First-principles data

With r2SCAN, we obtain for Mg2V2O7 (space group C2/m) a mean force-constant self-term for Mg of 132 N/m, a mean force-constant self-term for V of 729 N/m and a mean force-constant self-term for O of 251 N/m. With r²SCAN+U, we obtain for Bi12MnO20 (space group C2, #5) a mean force-constant self-term for Bi of 220 N/m, a mean force-constant self-term for Mn of 451 N/m and a mean force-constant self-term for O of 149 N/m. With r²SCAN+rVV10, we obtain for Mg5Te4S (space group I-4m2, #119) a mean force-constant self-term for Mg of 85 N/m, a mean force-constant self-term for Te of 98 N/m and a mean force-constant self-term for S of 99 N/m. With r²SCAN+rVV10, we obtain for DyCo(CN)6·4H2O (space group Cmcm, #63) a mean force-constant self-term for Dy of 254 N/m, a mean force-constant self-term for Co of 625 N/m, a mean force-constant self-term for C of 758 N/m, a mean force-constant self-term for O of 580 N/m, a mean force-constant self-term for N of 665 N/m and a mean force-constant self-term for H of 273 N/m. With r2SCAN, we obtain for LaRhGe2 (space group Cmcm, #63) a mean force-constant self-term for La of 90 N/m, a mean force-constant self-term for Rh of 165 N/m and a mean force-constant self-term for Ge of 116 N/m. Calculations on SrCuSeF (space group P4/nmm, #129) with r2SCAN yield a mean force-constant self-term for Sr of 103 N/m, a mean force-constant self-term for Cu of 32 N/m, a mean force-constant self-term for Se of 100 N/m and a mean force-constant self-term for F of 78 N/m. With r²SCAN+U, we obtain for NaBaCe2(CO3)4F (space group P63/mmc, #194) a mean force-constant self-term for Na of 54 N/m, a mean force-constant self-term for Ba of 69 N/m, a mean force-constant self-term for Ce of 180 N/m, a mean force-constant self-term for C of 905 N/m, a mean force-constant self-term for O of 388 N/m and a mean force-constant self-term for F of 63 N/m. Calculations on MgInGaF6 (space group P312, #149) with r2SCAN yield a mean force-constant self-term for Mg of 196 N/m, a mean force-constant self-term for In of 24 N/m, a mean force-constant self-term for Ga of 372 N/m and a mean force-constant self-term for F of 122 N/m. With r2SCAN, we obtain for Mg6Ge2Si (space group Immm, #71) a mean force-constant self-term for Mg of 74 N/m, a mean force-constant self-term for Ge of 111 N/m and a mean force-constant self-term for Si of 114 N/m. With r2SCAN, we obtain for Hf6Co23 (space group Fm-3m, #225) a mean force-constant self-term for Hf of 133 N/m and a mean force-constant self-term for Co of 173 N/m. With r²SCAN+rVV10, we obtain for HgInPSe (space group R3m, #160) a mean force-constant self-term for Hg of 74 N/m, a mean force-constant self-term for In of 137 N/m, a mean force-constant self-term for P of 166 N/m and a mean force-constant self-term for Se of 111 N/m. With r²SCAN+U, we obtain for K2Fe(SO4)F3 (space group Pbcn, #60) a mean force-constant self-term for K of 36 N/m, a mean force-constant self-term for Fe of 323 N/m, a mean force-constant self-term for S of 1233 N/m, a mean force-constant self-term for O of 363 N/m and a mean force-constant self-term for F of 106 N/m. With r²SCAN+U, we obtain for PdCrSbO6 (space group P42nm, #102) a mean force-constant self-term for Pd of 596 N/m, a mean force-constant self-term for Cr of 349 N/m, a mean force-constant self-term for Sb of 533 N/m and a mean force-constant self-term for O of 262 N/m. With r²SCAN+rVV10, we obtain for WMoSe3S (space group P-6m2, #187) a mean force-constant self-term for W of 385 N/m, a mean force-constant self-term for Mo of 366 N/m, a mean force-constant self-term for Se of 201 N/m and a mean force-constant self-term for S of 209 N/m. Calculations on Ga2P3O9F3 (space group P63/m, #176) with r2SCAN yield a mean force-constant self-term for Ga of 296 N/m, a mean force-constant self-term for P of 1097 N/m, a mean force-constant self-term for O of 391 N/m and a mean force-constant self-term for F of 275 N/m. With r²SCAN+rVV10, we obtain for C4H4BrCsN2O3 (space group P21/c) a mean force-constant self-term for Cs of 34 N/m, a mean force-constant self-term for C of 870 N/m, a mean force-constant self-term for O of 468 N/m, a mean force-constant self-term for N of 800 N/m, a mean force-constant self-term for H of 227 N/m and a mean force-constant self-term for Br of 33 N/m.